Simulation summary

* gas-phase dissociation GeCl3(NEtMe) → GeCl2(NEtMe) + Cl: B2GP-PLYP-D3(BJ)//ωB97X-D3(BJ) (remark: not checked against measurements) bond dissociation energy (BDE) at 0 K 3.76 eV